Computed values

Calculations on a N interstitial defect in m-zirconia (charge 0, spin 1/2, about C1 symmetry, nucleus: Zr with 7 O at 2.10 to 2.32 Å and 1 N at 2.20 Å, 2.2 Å from the atom with the most spin) with hybrid DFT (HSE06) (remark: this charge is never the stable one; the isotropic part is numerically unsure by about 3 MHz; the isotropic part lacks core polarization) yield an isotropic ⁹¹Zr hyperfine coupling a of 5.28 MHz.